Calculated properties

| compound | symmetry | case | functional | remark | result |
|---|---|---|---|---|---|
| decomposition of adsorbed SiF2CH3 to adsorbed CH3 and adsorbed SiF2 on the Ir(111) surface | - | - | harmonic transition-state theory on rev-vdW-DF2 | this method missed its lab check on barriers | log10 of the forward rate constant in s⁻¹ at 200 °C 8.1; log10 of the forward rate constant in s⁻¹ at 300 °C 8.8; log10 of the forward rate constant in s⁻¹ at 400 °C 9.3; lg(k_rev/s⁻¹) at 300 °C, site-normalised, unit coverages 5.7 |
| clean (100) surface of TiN | - | reaction MoF6 → MoF5* + F* at a full inhibitor layer of bis(dimethylamino)dimethylsilane (bound by SiMe2(NMe2)2 → SiC4H12N* + C2H6N*; 1.1 per nm²), less one molecule per cell,, 1.78 nm² cell | r²SCAN+rVV10 | - | QTAIM charge of the reacting Ti atom at the transition state 1.91 e; QTAIM charge of the reacting Mo atom at the transition state 2.14 e; QTAIM charge of the reacting F atom at the transition state -0.73 e |
| trigonal Te | - | N_i | hybrid DFT (HSE06) | an unsure finite-size correction; a lower state may be missing; spin-orbit coupling matters here, and is left out; this method missed its lab check | trap level Et − Ev (-1/0) 0.27 eV; trap depth Ec − Et (-1/0) 0.45 eV |
| bare (001) face of TiSi2 in the C54 structure (Strukturbericht notation) | - | reaction Hf(NMe2)4 → C8H23HfN4* + H* (by C-H scission; Hf(NMe2)4 = tetrakis(dimethylamido)hafnium) at a full inhibitor layer of bis(dimethylamino)dimethylsilane (bound by SiMe2(NMe2)2 → SiC4H12N* + C2H6N*; 1.3 per nm²), 1.57 nm² cell | r²SCAN+rVV10 | not checked against measurements; a product has no bond to the surface, and might desorb; the slab has a lower form | reaction energy to the adsorbed products, relative to the separated reactants 0.74 eV |
| the gas-phase reaction GaMe2(OSiH3) → GaMe2 + OSiH3 | - | - | a collision-limit estimate on PBE0-D3(BJ) | not checked against measurements | common logarithm of an upper bound on the high-pressure-limit rate constant in s⁻¹ at 200 °C -32.4; common logarithm of an upper bound on the high-pressure-limit rate constant in s⁻¹ at 300 °C -23.5; common logarithm of an upper bound on the high-pressure-limit rate constant in s⁻¹ at 400 °C -17.3 |
| diamond cubic Si | Fd-3m | As on Si's site next to Zn on Si's site, charge 0, spin 1/2, about Cs symmetry, nucleus: Si with 1 Zn at 2.34 Å and 3 Si at 2.34 Å, 3.96 Å from the atom with the most spin | hybrid DFT (HSE06) | rough, as it's sensitive to the k-mesh; the isotropic part lacks core polarization | Si-29 contact hyperfine constant 11.0 MHz; axial component b of the ²⁹Si hyperfine tensor (A∥ = a + 2b) -1.06 MHz |
| pristine m-ZrO2(-111) | - | ordered monolayer of the phosphonic acid C4H11O3P (R-PO(OH)2 → RPO3H* + H*, R = butyl, H* on a surface anion), 2.25 molecules per nm², 1 per cell | optB88-vdW on rev-vdW-DF2 geometries | this kind of calculation missed its lab check; such changes were mostly too negative; protons moved, so the layer isn't quite the equation's product | ΔWF upon coating (vacuum-level offset, band bending not included) -1.03 eV |
| fluorinated bixbyite In2O3(111) with 3.4 F/nm² | - | reaction In(Me2amd)* + F* + H(Me2amd)(g) → In(Me2amd)2* + HF(g) (Me2amd = N,N'-dimethylacetamidinate) at a top In atom (originally bonded to 3 O and 3 F), 1.78 nm² cell | ωB97M-V//r²SCAN+rVV10 | not checked against measurements; a state may be metastable | ΔE of ligand uptake 0.42 eV |
| sinoite (Si2N2O) | - | C_N–V_O complex, charge 0, spin 1/2, about C1 symmetry | hybrid DFT (HSE06) | - | total carbon spin population 0.78 electrons; total nitrogen spin population 0.11 electrons; total oxygen spin population 0.04 electrons; total silicon spin population 0.07 electrons |
| Cr_Mo defect in a free-standing 2H-MoSe2 monolayer | - | - | hybrid DFT (HSE06) | may be a broken-symmetry spin state; such sites, shapes and spins missed their lab check | total spin moment, charge state +1 1 μB; total spin moment, charge state 0 0.0 μB; total spin moment, charge state -1 1 μB; total spin moment, charge state -2 2 μB |
| interstitial O2 molecule in amorphous In-Ga-Zn oxide (In:Ga:Zn = 2:3:1) | - | at a site beside a void where it rests at charge 0 as a triplet O2 molecule, with O bonded to no metal, and O bonded to Zn at 2.21 Å, Fermi level at the conduction band minimum, against O2 gas | HISS | a learned potential made the glass; not checked against measurements, and a related check on crystals missed; without dispersion; one site in one model | defect formation energy E^f[X^q] for q = 0 1.83 eV; defect formation energy E^f[X^q] for q = -1 0.12 eV; defect formation energy E^f[X^q] for q = -2 -0.86 eV |
| Ge-Ge bond breaking by HF in aqueous germanium etching (cluster model GeH2F-GeH3) | - | 3 further explicit waters, etchant at 1 mol/L, associative path | ωB97M-V/C-PCM//B3LYP-D4 | this method missed its lab check | ΔGRC relative to isolated reactants (T = 25 °C) 34.2 kJ/mol; ΔG(separated reactants → intermediate adduct) at 25 °C 54.8 kJ/mol; ΔG(separated reactants → TS2) at 25 °C (H transfer with Ge–Ge bond breaking) 144.9 kJ/mol; Gibbs energy ΔG of the post-reactive complex relative to the reactants at infinite separation (25 °C) 13.6 kJ/mol |